Simulation summary

r2SCAN gives a He interstitial in PdNiSi<sub>2</sub> (P2<sub>1</sub>/m, no. 11) a binding energy of an extra helium atom to the host lattice of -3.17 eV, a relaxation volume Ω<sub>rel</sub> of an interstitial helium atom of 6.9 Å³ and a difference in total cell magnetic moment (with minus without one interstitial He atom) of 0.00 Bohr magnetons.
the study of a defect (r²SCAN+rVV10, along one configuration coordinate) gives an Ag atom occupying a Ge lattice site in orthorhombic germanium monosulfide a FWHM of the defect emission band at 300 K of 0.28 eV and a Huang–Rhys parameter S of the defect center of 14.8.
r2SCAN predicts that the (110) surface plane of Ni<sub>2</sub>Ta (I4/mmm, no. 139) (spin-paired calculation) has a surface energy of 2.3 J m-2.
r²SCAN+rVV10 gives the (112) surface of Dy2NiSb4 (P-4m2) (no spin) a surface energy of 1.1 J m-2.
r2SCAN predicts that Ti<sub>3</sub>ScN<sub>4</sub> (C2/m, no. 12) (rich: N) has a surface energy of the easiest face's energetically favored termination at the upper limit of the N chemical potential of 1.46 J m-2.
r²SCAN+U+rVV10 predicts that BiNiO<sub>5</sub>As (P-1, no. 2) has a calculated minimum direct energy gap of 3.54 eV and a bandgap calculated with spin–orbit coupling (SOC) of 3.33 eV.
r²SCAN, harmonic predicts that Pb<sub>2</sub>MgB<sub>2</sub>O<sub>6</sub> (C2/m, no. 12) has a lowest optical phonon frequency ω<sub>opt</sub>(Γ) in r2SCAN (< 0 if imaginary) of 40 cm^-1, a frequency of the top phonon branch at Γ at the r2SCAN level, ignoring LO-TO splitting of 1248 cm^-1, a DFT (r2SCAN) frequency of the lowest-lying period-doubling lattice mode (imaginary taken as negative) of -24 cm^-1, a most negative vibrational frequency with the r2SCAN meta-GGA (0 if all frequencies are real) of -24 cm^-1 and a maximum phonon energy ħω_max (r²SCAN) of 1339 cm^-1.
r2SCAN predicts that Rh<sub>3</sub>Ca<sub>2</sub>Ge<sub>5</sub> (Ibam, no. 72) has a formation energy from the elements of -0.7 eV per atom.
r²SCAN+rVV10 predicts that ZnGaSnSb3 (Imm2) (face: (0 1 0), rich: Sb) has a minimum surface energy among (010) terminations at the Sb-rich end of the chemical potential range of 0.57 J m-2 and a work function of the energetically preferred (010) termination in the antimony-rich limit of 4.88 eV.
G0W0@r²SCAN (with r²SCAN's spin-orbit coupling added) predicts that Zn2TaN3 (Cmc21) has a calculated spin-orbit-corrected G0W0 minimum direct gap of 3.69 eV and a lowest direct bandgap relative to the fundamental bandgap (one-shot GW with spin-orbit interaction) of 0.09 eV.
the study of adsorption in BEEF-vdW (on RPBE's structures) gives the (210) surface plane of B27 titanium monosilicide a BEEF-vdW ensemble uncertainty in the O adsorption energy of 0.28 eV.
r2SCAN predicts that TaScC (P-3m1, no. 164) has a ρ<sub>calc</sub> of 8.56 g/cc, an E<sub>compound</sub> − E<sub>competing</sub> phases of 4 meV per atom, an E<sub>coh</sub> of 7.14 eV per atom and a total DOS at the Fermi energy of 0.36 per eV per atom.